Calculated properties

r2SCAN+rVV10 predicts that the etch step *NH2 + *NH → *N + NH3(g) (NH3 forming from NH2 and a neighbouring NH; once the site has reacted with 3 HF) on bare ZrN(100) (1.36 nm² cell) (remark: its electronic state is in doubt; the initial surface may have a lower form; the saddle covers only a later part of the step) has a zero-point correction to the activation barrier of -0.13 eV.
r2SCAN+rVV10 predicts that the etch step (*Si)(*SiF)2SiF + H2O(g) → (*Si)(*SiF)2Si(OH) + HF(g) (H2O replacing F) on Si(110), with one F on each top Si atom (1.25 nm² cell) has a zero-point correction to the activation barrier (from the adsorbed state) of -0.02 eV, a zero-point correction to the transition-state energy (relative to the separated reactants) of 0.05 eV, a zero-point correction to the adsorption energy before reaction of 0.07 eV and a zero-point correction to the reaction energy (from the separated reactants to the separated products) of -0.02 eV.
r2SCAN+rVV10 predicts that the etch step (*C)2(*CH)CH + HF(g) → (*C)2(*CH)CF + H2(g) (HF replacing H) on diamond(100)-(2×1) with each dimer atom capped by one H (1.01 nm² cell) has a zero-point correction to the activation barrier (from the adsorbed state) of -0.23 eV, a zero-point correction to the transition-state energy (relative to the separated reactants) of -0.21 eV, a zero-point correction to the adsorption energy before reaction of 0.02 eV and a zero-point correction to the reaction energy (from the separated reactants to the separated products) of -0.22 eV.
r2SCAN+rVV10 gives the etch step *OH + *OH → *O + H2O(g) (H2O forming from OH and a neighbouring OH; once the site has reacted with 2 HCl) on bare monoclinic ZrO2(001) (1.07 nm² cell) (remark: the initial surface may have a lower form; the surface is metastable, as it has a lower form) a zero-point correction to the activation barrier of -0.09 eV and a zero-point correction to the reaction energy (to the separated products) of -0.09 eV.
r2SCAN+rVV10 gives the reaction O-Ti(OtBu)3* + H2O → O-Ti(OH)(OtBu)2* + tBuOH (co-reactant's ligand exchange; following O-H* + Ti(OtBu)4 → O-Ti(OtBu)3* + tBuOH; the grafted Ti is bonded to one O and one OH of the surface) on hydroxylated anatase TiO2(001) (4.7 terminal OH nm⁻²) (1.28 nm² cell) a zero-point correction to the activation barrier (from the adsorbed state) of -0.08 eV, a zero-point correction to the transition-state energy (relative to the separated reactants) of 0.03 eV, a zero-point correction to the adsorption energy before reaction of 0.11 eV and a zero-point correction to the reaction energy (from the separated reactants to the separated products) of 0.06 eV.
r2SCAN+rVV10 gives the etch step (*Ge)3GeBr + H2O(g) → (*Ge)2GeBr(OH) + *GeH (H2O breaking the Ge-Ge back bond) on Ge(111) capped by a monolayer of H, one on each topmost Ge (1.25 nm² cell) a zero-point correction to the activation barrier (from the adsorbed state) of -0.12 eV, a zero-point correction to the transition-state energy (relative to the separated reactants) of -0.08 eV, a zero-point correction to the adsorption energy before reaction of 0.05 eV and a zero-point correction to the reaction energy (from the separated reactants to the product) of 0.00 eV.
r2SCAN+rVV10 gives the reaction O-H* + O-Mg(OH)* → (O)2Mg* + H2O (condensation; following O-H* + MgCp2 → O-Mg(C5H5)* + CpH and then O-Mg(C5H5)* + H2O → O-Mg(OH)* + CpH; the grafted Mg is bonded to one O and two OH of the surface) on amorphous SiO2 with 4.1 OH per nm² (1.45 nm² cell) (remark: one patch of a glass that a learned potential made; the starting surface has a lower form) a zero-point correction to the activation barrier of -0.08 eV and a zero-point correction to the reaction energy (to the separated products) of -0.07 eV.
r2SCAN+rVV10 predicts that the etch step *GaBr + HBr(g) → *GaBr-Br + H (on 1 P), where Br is shared with Ga (HBr splitting its H-Br bond; once the site has reacted with 1 HBr) on bare GaP(110) surface (1.25 nm² cell) (remark: the saddle covers only a later part of the step) has a zero-point correction to the activation barrier (from the start of the path) of 0.00 eV and a zero-point correction to the transition-state energy (relative to the separated reactants) of 0.08 eV.
r2SCAN+rVV10 gives the reaction SiHMe3 → SiMe3* + H* (dissociative adsorption) on bare Al(111) surface (1.10 nm² cell) a zero-point correction to the activation barrier (from the adsorbed state) of -0.10 eV, a zero-point correction to the transition-state energy (relative to the separated reactants) of -0.10 eV, a zero-point correction to the adsorption energy before reaction of 0.01 eV and a zero-point correction to the reaction energy (from the separated reactants to the product) of -0.05 eV.
r2SCAN+rVV10 predicts that the reaction SiCl3* → SiCl2* + Cl* (further dissociation; following Si2Cl6 → SiCl3* + SiCl3*; the grafted Si is bonded to no atom of the surface; SiCl3 = trichlorosilyl) on bare TiN(100) (1.16 nm² cell) (remark: its electronic state is in doubt) has a zero-point correction to the activation barrier of -0.03 eV and a zero-point correction to the reaction energy of 0.01 eV.
r2SCAN+rVV10 gives the ligand transfer Cl* + Hhfac → hfac* + HCl, which hands hfac to a top Ga atom (originally bonded to 3 N and 2 Cl) on (0001) surface of GaN with an Cl : top-Ga ratio of 3 : 4 (1.05 nm² cell) (remark: the polar slab has an unscreened field) a zero-point correction to the activation barrier (from the adsorbed state) of -0.08 eV, a zero-point correction to the transition-state energy (relative to the separated reactants) of -0.08 eV and a zero-point correction to the adsorption energy before reaction of 0 eV.
r2SCAN+rVV10 gives the etch step CHF3(g) → CHF2 (on 3 W) + F (on 3 W) (CHF3 breaking its C-F bond) on bare W-terminated WC(0001) (0.88 nm² cell) a zero-point correction to the activation barrier (from the adsorbed state) of -0.10 eV, a zero-point correction to the transition-state energy (relative to the separated reactants) of -0.08 eV, a zero-point correction to the adsorption energy before reaction of 0.01 eV and a zero-point correction to the reaction energy (from the separated reactants to the product) of -0.11 eV.
r2SCAN+rVV10 gives the reaction B(C2H5)3(g) → B(C2H5)2* + C2H5* (dissociative adsorption; B(C2H5)2 goes to the N rest atom and C2H5 to the Al adatom) at an adatom and the nearest rest atom (bare Al and bare N) on clean AlN(000-1)-(2×2) with Al adatoms (1.00 nm² cell) a zero-point correction to the activation barrier (from the adsorbed state) of -0.03 eV, a zero-point correction to the transition-state energy (relative to the separated reactants) of -0.08 eV, a zero-point correction to the adsorption energy before reaction of -0.06 eV and a zero-point correction to the reaction energy (from the separated reactants to the product) of -0.04 eV.
r2SCAN+rVV10 predicts that the etch step (*N)SiF3 + HF(g) → *NH + SiF4(g) (HF breaking the last Si-N back bond, with a neighbouring group of the surface as the proton's relay; once the site has reacted with 2 HF) on amorphous Si3N4 with 4.3 NH2 and 4.3 NH per nm² (at the Si that starts bonded to F at 1.58, F at 1.58, F at 1.58 and N at 1.67 Å, whose 1.67 Å bond breaks, 1.16 nm² cell) (remark: one patch of a glass that a learned potential made; one site of one small amorphous model; the surface is metastable, as it has a lower form) has a zero-point correction to the activation barrier (from an intermediate) of -0.17 eV, a zero-point correction to the transition-state energy (relative to the separated reactants) of -0.03 eV and a zero-point correction to the adsorption energy before reaction of 0.07 eV.
r2SCAN+rVV10 predicts that the reaction O-H* + O-B(OH)2* → (O)2B(OH)* + H2O (condensation; following O-H* + BCl3 → O-BCl2* + HCl and then O-BCl2* + H2O → O-BCl(OH)* + HCl and then O-BCl(OH)* + H2O → O-B(OH)2* + HCl; the grafted B is bonded to one O of the surface) on hydroxylated α-Al2O3 (0001) with a bridging OH density of 15.3 nm⁻² (1.37 nm² cell) has a zero-point correction to the activation barrier of -0.10 eV and a zero-point correction to the reaction energy (to the separated products) of -0.16 eV.
r2SCAN+rVV10 gives the etch step *Ga + *OH + HF(g) + HF(g) → *Ga-F + HF(g) + H2O(g) (HF turning OH into H2O, with a second HF as the proton's relay) on β-Ga2O3(010) hydroxylated to 5.8 terminal OH and 5.8 bridging OH per nm² (1.37 nm² cell) (remark: the saddle covers only a later part of the step) a zero-point correction to the activation barrier (from the start of the path) of -0.02 eV and a zero-point correction to the transition-state energy (relative to the separated reactants) of 0.19 eV.